First-principles data

Calculations on a C atom (in C9H21O3Ti; bonded to 3 H and C; one of 6 alike) of the adsorbed product of the step O-H* + Ti(OiPr)4 → O-Ti(OiPr)3* + iPrOH on amorphous HfO2 with 6.7 OH groups/nm² (θ = 0.84 nm⁻²) with r²SCAN on r²SCAN+rVV10 geometries (remark: one small patch, and a learned potential made the glass; the product may have lower forms) yield a ground-state q_Bader(C) of 0.04 e, a final-state Bader charge of C, including the core-hole charge of -1.11 e, an increase in the adsorbate's Bader electron population with the core hole (an overestimate of the charge transfer) of 0.13 and a full span of initial-state C 1s XPS shifts within the set of like atoms (highest − lowest) of 0.35 eV.
Calculations on a C atom (in C9H24HfN3; bonded to 3 H and N; one of 3 alike) of the adsorbed product of the step O-H* + Hf(NEtMe)4 → O-Hf(NEtMe)3* + HNEtMe on hydroxylated α-Al2O3(0001) substrate with 5.1 × 10¹⁴ terminal and 5.1 × 10¹⁴ bridging OH groups per cm² (θ = 0.73 nm⁻²) with r²SCAN on r²SCAN+rVV10 geometries (remark: the product may have lower forms) yield a ground-state q_Bader(C) of 0.40 e, a final-state Bader charge of C, including the core-hole charge of -0.73 e, an increase in the adsorbate's Bader electron population with the core hole (an overestimate of the charge transfer) of 0.08 and a full span of initial-state C 1s XPS shifts within the set of like atoms (highest − lowest) of 0.42 eV.
Calculations on a C atom (in C6H16HfN2O; bonded to 2 H, N and C; one of 2 alike) of the adsorbed product of the step O-Hf(NEtMe)3* + O → O-HfO(NEtMe)2* + NEtMe (earlier: Hf(NEtMe)4 binds at O-H and loses NEtMe as HNEtMe) on α-cristobalite SiO2(101) with 4.9 single silanols per nm² (coverage 0.61 per nm²) with r²SCAN on r²SCAN+rVV10 geometries (remark: the product may have lower forms) yield a ground-state q_Bader(C) of 0.38 e, a final-state Bader charge of C, including the core-hole charge of -0.72 e, an increase in the adsorbate's Bader electron population with the core hole (an overestimate of the charge transfer) of 0.10 and a full span of initial-state C 1s XPS shifts within the set of like atoms (highest − lowest) of 0.16 eV.
Calculations on a C atom (in a molecule with no bond to the surface; bonded to H and 2 C; one of 5 alike) of intact adsorbed SiPh(OMe)3 on β-Si3N4(0001) with 6.0 NH2 and 6.0 NH per nm² (coverage 0.67 per nm²) with r²SCAN on r²SCAN+rVV10 geometries yield a ground-state q_Bader(C) of -0.04 e and a full span of initial-state C 1s XPS shifts within the set of like atoms (highest − lowest) of 0.29 eV.
With r²SCAN on r²SCAN+rVV10 geometries, we obtain for a C atom (in C5H2F6O2; bonded to 3 F and C; C-F 1.34 Å, C-C 1.52 Å) of reacted hexafluoroacetylacetone (enol) (inserted into a surface Si-Si bond) on F-covered Si(100)-p(2×1) with all dimers doubly occupied (one F per dimer Si) (θ = 0.85 nm⁻²) (remark: other products may be lower) a ground-state q_Bader(C) of 1.90 e, a final-state Bader charge of C, including the core-hole charge of 0.86 e and an increase in the adsorbate's Bader electron population with the core hole (an overestimate of the charge transfer) of 0.14.
With r²SCAN on r²SCAN+rVV10 geometries, we obtain for a C atom (in C9H24HfN3; bonded to 3 H and C; one of 3 alike) of the adsorbed product of the step O-H* + Hf(NEtMe)4 → O-Hf(NEtMe)3* + HNEtMe on hydroxylated monoclinic ZrO2(-111), with 2.3 terminal OH, 2.3 bridging OH and 2.3 H2O per nm² (coverage 0.75 per nm²) (remark: the product may have lower forms) a ground-state q_Bader(C) of 0.04 e, a final-state Bader charge of C, including the core-hole charge of -1.08 e, an increase in the adsorbate's Bader electron population with the core hole (an overestimate of the charge transfer) of 0.12 and a full span of initial-state C 1s XPS shifts within the set of like atoms (highest − lowest) of 0.25 eV.
Calculations on a C atom (in C3H10AlN2O; bonded to H, O and 2 C) of the adsorbed product of the step N-AlMe(OiPr)* + N2H4 → N-Al(OiPr)(NHNH2)* + CH4 (earlier: AlMe2(OiPr) monomer binds at N-H and loses Me as CH4) on AlN(10-10), with one NH2 on each top Al and one H on each top N (coverage 1.08 per nm²) with r²SCAN on r²SCAN+rVV10 geometries (remark: the product may have lower forms) yield a ground-state q_Bader(C) of 0.62 e, a final-state Bader charge of C, including the core-hole charge of -0.52 e and an increase in the adsorbate's Bader electron population with the core hole (an overestimate of the charge transfer) of 0.11.